DFT results

Within r²SCAN+rVV10, Sc$_\text{Ca}$ (site 1 of 2) in Ca$_3$MnN$_4$ [Pmn2$_1$] (1 in 12) is found to have a density of states within about 0.4 eV of the Fermi level of 0.262 states/eV per atom, a spin polarisation near the Fermi level of 99.96 %, a net spin moment of the cell of 5 μB and a largest spin moment on one atom of 1.440 μB.